Simulation summary

compound; functional; remark; rate constant k(25 °C) per path for descent of the step by hopping [s⁻¹]; rate constant k(100 °C) per path for descent of the step by hopping [s⁻¹]; rate constant k(250 °C) per path for descent of the step by hopping [s⁻¹]; rate constant k(400 °C) per path for descent of the step by hopping [s⁻¹]
single Co adatom at a square-microfacet (A-type) step on the Ir(111) surface; transition-state theory on r2SCAN+rVV10; this method missed its lab check on barriers; 1.5e+07; 1.6e+08; 2.6e+09; 1.2e+10
lone Sb adatom on stepped Al(111) at the B step (triangular microfacet); transition-state theory on r2SCAN+rVV10; this method missed its lab check on barriers; 42000; 1.4e+06; 8.1e+07; 7.6e+08